Simulation summary

At the DFT-r2SCAN level, Al3AuSc3Si2 (P-62m, hexagonal) shows an average volume per atom of 17.4 Å3/atom. At the r²SCAN+rVV10 level, C17H18N2O2 (P-1, triclinic) shows an average volume per atom of 8.8 Å3/atom.